Simulation summary

compound & space group & method & result & experimental value \\
\hline
GaSc & P4/mmm & r2SCAN & maximum local magnetic moment 0.24 Bohr magnetons; volume magnetization μ0M 0.00 T; Fermi-level spin polarization magnitude 0.0 %; energy gain of the FM state over the most stable alternative spin configuration -6 meV per magnetic atom & - \\
MnF3 & C2/c & r2SCAN+rVV10 & maximum local magnetic moment 3.27 Bohr magnetons; volume magnetization μ0M 0.96 T; energy gain of the FM state over the most stable alternative spin configuration 7 meV per magnetic atom & ordered moment 4 μB (monoclinic, for Mn, neutron diffraction) \\
NiTi & P31m & r2SCAN & maximum local magnetic moment 0.37 Bohr magnetons; volume magnetization μ0M 0.17 T; Fermi-level spin polarization magnitude 28 %; energy gain of the FM state over the most stable alternative spin configuration 22 meV per magnetic atom & - \\
Cr2VSe4 & C2/m & r2SCAN & maximum local magnetic moment 2.80 Bohr magnetons; volume magnetization μ0M 0.00 T; energy gain of the FM state over the most stable alternative spin configuration -35 meV per magnetic atom & - \\